Computed values

HISS gives neutral Au_Sc (next to 4 Au, 4 Pt and 6 Sc) in Au3PtSc4 [Pmmm] (supercell size: 32 atoms) a DOS near EF (about ±0.4 eV) of 0.440 states/eV per atom.
PBEsol gives Ir3Cr [Pm-3m] a DOS near EF (about ±0.4 eV) of 0.754 states/eV per atom, a spin polarization P close to the Fermi level of 35.88 % and a maximum atom-resolved spin moment of 1.632 μ_B.
HSE06 predicts that Sb substituting for Sn (5-fold site) in LaNiAuSn2 [Cmme] (1 in 12) has a DOS near EF (about ±0.4 eV) of 0.311 states/eV per atom.
r2SCAN+rVV10+SOC gives Cu_Mg in RhY2Mg [P4/mmm] (sublattice concentration 1/8) a DOS near EF (about ±0.4 eV) of 0.686 states/eV per atom.
HSE06+D3(BJ) predicts that neutral Li_i in Pt2Ta2Se5Te3 [P3m1] (supercell size: 36 atoms) has a DOS near EF (about ±0.4 eV) of 0.316 states/eV per atom.
r2SCAN predicts that a neutral Nb vacancy in Nb2MoRu [P4/mmm] (32-atom cell) has a DOS near EF (about ±0.4 eV) of 0.565 states/eV per atom.
HSEsol gives a neutral Ru vacancy (next to 6 Ru and 8 Ti) in ScTi2Ru3 [P4/mmm] (54-atom cell) a DOS near EF (about ±0.4 eV) of 0.308 states/eV per atom.
HSE06 gives Cu_Au (site 1 of 2) in Au3Y [Pmmn] (sublattice concentration 1/24) a DOS near EF (about ±0.4 eV) of 0.303 states/eV per atom.
PBEsol gives neutral Va_In (site 2 of 3) in In3AuSr2 [Cm] (supercell size: 24 atoms) a DOS near EF (about ±0.4 eV) of 0.543 states/eV per atom.
PBEsol predicts that Sc2MnGe2 [P4/mbm] (remark: not the ground state) has a DOS near EF (about ±0.4 eV) of 0.777 states/eV per atom, a spin polarization P close to the Fermi level of -27.83 % and a maximum atom-resolved spin moment of 2.571 μ_B.
PBEsol gives C_N (next to 5 Ti and 1 Zr) in Nb2Ti2ZrN5 [I4mm] (sublattice concentration 1/25) a DOS near EF (about ±0.4 eV) of 0.383 states/eV per atom.
PBEsol predicts that Se_O in Bi2O2Te [I4/mmm] (sublattice concentration 1/10) has a DOS near EF (about ±0.4 eV) of 0.103 states/eV per atom.